| Formula | System | Theory | Remark | Result |
|---|---|---|---|---|
| antipolar orthorhombic Hf0.5Zr0.5O2 (Pbca) with 12.5% of the cations replaced by Gd and 6.25% of the anions by F | stress-free, one quasi-random Hf14Zr14Gd4O60F4 cell | HSE06 on r²SCAN+rVV10 geometries | not checked against measurements; 4f levels left out | calculated electronic band gap (counting any defect levels) 5.62 eV |
| monoclinic (P21/c) ZrO2 with Sc on 3.12% of the cation sites and H on 1.56% of the anion sites | stress-free, one quasi-random Zr31ScO63H cell | HSE06 on r²SCAN+rVV10 geometries | not checked against measurements | calculated electronic band gap (counting any defect levels) 5.25 eV |
| Hf0.5Zr0.5O2:(Sc,Mo) in the polar Pca2₁ phase, on 12.5% and 6.25% of cation sites respectively | stress-free, one quasi-random Hf13Zr13Sc4Mo2O64 cell | DFT (PBEsol) | not checked against measurements | calculated electronic band gap (counting any defect levels) 1.79 eV |
| zinc blende AlN with In on 4.17% of the cation sites and Y on 4.17% of the cation sites | stress-free, one quasi-random Al44In2Y2N48 cell | HSE06 on r²SCAN+rVV10 geometries | this method missed its lab check | calculated electronic band gap (counting any defect levels) 4.26 eV |
| tetragonal (P42/nmc) HfO2 co-doped with La on 12.5% and Si on 6.25% of the cation sites, with compensating vacancies on 3.12% of the O sites | stress-free, one quasi-random Hf26La4Si2O62 cell | r2SCAN meta-GGA | not checked against measurements; the tetragonal cell is distorted, and is tetragonal only on average | calculated electronic band gap (counting any defect levels) 4.67 eV |
| bilayer of GaSe-type Ga2SSe (S-Ga-Ga-Se from the bottom) on GaSe in AbbA BaaB stacking | sites lettered from the bottom, anions in capitals, strained to a common lattice | rev-vdW-DF2 with spin-orbit coupling | not checked against measurements | calculated electronic band gap 1.38 eV |
| ZrO2 in the polar orthorhombic Pca2_1 structure with Sc replacing 6.25% of the cations and O vacancies on 1.56% (compensating) and 3.12% (uncompensated) of the O sites | stress-free, one quasi-random Zr30Sc2O61 cell, lowest unconstrained path found for polarization reversal in 32 formula units | HSE06 on r²SCAN+rVV10 geometries | the saddle is unconfirmed | calculated electronic band gap (at the transition state) 2.04 eV |
| ZrO2, tetragonal, S.G. P42/nmc, cation sites 6.25% Y and 3.12% Mo | stress-free, one quasi-random Zr29Y2MoO64 cell | r2SCAN meta-GGA | not checked against measurements | calculated electronic band gap (counting any defect levels) 2.79 eV |
| titanium-doped HfO2 in the polar Pca2_1 phase, Ti on 12.5% of cation sites | (001) film at -2% biaxial strain, one quasi-random Hf28Ti4O64 cell, uniform polarization reversal with oxygen crossing the cation planes, through Pbcm | HSE06 on r²SCAN+rVV10 geometries | - | calculated electronic band gap (at the transition state) 4.68 eV |
| antipolar orthorhombic ZrO2 (Pbca) with 3.12% of the cations replaced by Y and 1.56% of the anions by Cl | stress-free, one quasi-random Zr31YO63Cl cell | HSE06 on r²SCAN+rVV10 geometries | not checked against measurements | calculated electronic band gap (counting any defect levels) 5.40 eV |
| HfSSe/SnS2 van der Waals bilayer in AbC AbC stacking, upper HfSSe layer with S facing SnS2, Se facing vacuum and Hf in between | sites lettered from the bottom, anions in capitals, strained to a common lattice | rev-vdW-DF2 with spin-orbit coupling | not checked against measurements | calculated electronic band gap 0.34 eV |
| ZrO2:(Mg,Mo) in the polar Pca2₁ phase, on 3.12% and 3.12% of cation sites respectively | stress-free, one quasi-random Zr30MgMoO64 cell, lowest unconstrained path found for polarization reversal in 32 formula units | HSE06 on r²SCAN+rVV10 geometries | - | calculated electronic band gap (at the transition state) 3.70 eV |